Computed values

Calculations on the gas-phase dissociative ionization e⁻ + Mg(NH2)(OtBu) → Mg(OtBu)⁺ (rearranged) + NH2 + 2 e⁻ with CCSD(T)//ωB97X-D3(BJ) (remark: not checked against measurements) yield a thermochemical threshold energy at 0 K of 10.66 eV.
Calculations on the formation of [LaCl2]⁻ together with rearranged [NiPr2]⁺ by electron impact on LaCl2(NiPr2)(g) with ωB97M-V//ωB97X-D3(BJ) (remark: not checked against measurements) yield a thermochemical threshold energy at 0 K of 7.19 eV.